At the optB88-vdW//rev-vdW-DF2 level, adsorbed SiHBr on Si-terminated Mo$_3$Si(110) (remark: the same calculation in rev-vdW-DF2 missed its lab check; some starts fell apart, so it may be short-lived) shows a formation energy (against SiH4(g), HBr(g) and H2(g)) of -1.76 eV.